DFT results

RbNa2H3 (Immm) | N12-SX | theoretical energy gap 4.1 eV
SrCaHgP2 (Cmc21), (110) surface, 12.3 Å film | DFT (PBEsol) | theoretical energy gap 0.8 eV
CuAl4 (R-3m), (10-11) surface, 4.9 Å film | HISS | theoretical energy gap 0.0 eV
SnGeSeTe(11-20) slab (R3m), 8.4 Å thick film | LAK | theoretical energy gap 1.0 eV
Sr2FeTaO6, (010) film, about 11 Å thick | HISS (remark: not the ground state) | theoretical energy gap 3.6 eV
Zn5S2SeTe2 (R3m), (11-20) surface, 6.0 Å film | HSE06 hybrid DFT | theoretical energy gap 3.0 eV
V4Rh5 (I4/mmm) | HSE12 | theoretical energy gap 0.0 eV
HgMnF6 (C2/m) | HSE06+D3(BJ) (remark: doubtful: the cells may be in different spin or electronic states, so their differences needn't come from the stated change) | theoretical energy gap 4.4 eV
ZrTiNi2Ge2 (R3m), (11-20) surface, 8.1 Å film | N12 (remark: doubtful: the gap is so narrow that the bands may be crossed or inverted) | theoretical energy gap 0.1 eV
LiPoO2Br(010) slab (P21/m), 8.2 Å thick film | HSE06 hybrid DFT | theoretical energy gap 3.9 eV
CdInSbSe (R3m) | HSEsol | theoretical energy gap 0.3 eV
CoSe2, (001) surface slab, ca. 10 Å thick, outermost selenium exchanged for tellurium | WC | theoretical energy gap 0.0 eV
AgPdPb8 (C222) | DFT (PBEsol) | theoretical energy gap 0.0 eV
Sn2PbGe2STe4 (P1) | PBEsol0 | theoretical energy gap 1.4 eV
Ti3Au4 (I4/mmm) | HSE06 hybrid DFT | theoretical energy gap 0.0 eV
SrLaAuGe(110) slab (F-43m), 5.3 Å thick film | DFT (PBEsol) | theoretical energy gap 0.2 eV
SrAgVTe3(100) slab (P21/m), 7.6 Å thick film | HSE06 hybrid DFT | theoretical energy gap 0.8 eV
NbMo2 (I4/mmm) | HSE06 hybrid DFT | theoretical energy gap 0.0 eV
Au3Cu2In (Cmmm) | HSE06 hybrid DFT | theoretical energy gap 0.0 eV
InS (C2/m) | DFT-LDA | theoretical energy gap 0.5 eV; vs observed: InS (orthorhombic, Pnnm): band gap = 1.9 eV
Ba4AsBr5(100) slab (Immm), 7.3 Å thick film | vdW-DF3-opt1 | theoretical energy gap 0.0 eV
Co6Al3Ga5 (Pm) | HISS | theoretical energy gap 0.0 eV
BaPdCuGa (R3m) | HSE06 hybrid DFT | theoretical energy gap 0.0 eV
Na2AgCl3(110) slab (I4/mmm), 11.1 Å thick film | AM05 | theoretical energy gap 2.6 eV